Simulation summary

At the r2SCAN meta-GGA level, N on Ge's site next to Si on Ge's site in diamond-cubic Ge (space group Fd-3m) (at the measured lattice, charge +1) (remark: such values missed their lab check; one k-point can split like atoms by about 0.3 eV) shows a ΔEB(Ge 2p) relative to the perfect crystal (initial state, mean of 3 atoms 2.7 Å from the defect centre) of 1.11 eV, a ΔEB(Ge 2p) relative to the perfect crystal (initial state, mean of 3 atoms 3.0 Å from the defect centre) of 0.22 eV, a ΔEB(Ge 2p) relative to the perfect crystal (initial state, mean of 6 atoms 4.1 Å from the defect centre) of 0.25 eV and a ΔEB(Ge 2p) relative to the perfect crystal (initial state, mean of 3 atoms 4.8 Å from the defect centre) of 0.30 eV. At the r2SCAN meta-GGA level, Ru_{Si} in zincblende Si0.5Ge0.5 (0 charge state in the ordered alloy) (remark: such values missed their lab check; metastable, as the same atoms form a lower defect; one k-point can split like atoms by about 0.3 eV) shows a ΔEB(Ge 2p) relative to the perfect crystal (initial state, mean of 4 atoms 2.4 Å from the defect centre) of -0.26 eV.